Simulation summary

| formula | method | minimum pitch between two waveguides at 633 nm [nm] |
|---|---|---|
| monoclinic LaO4Ta | MPB, on r2SCAN with the gap of HSE06 | 988 |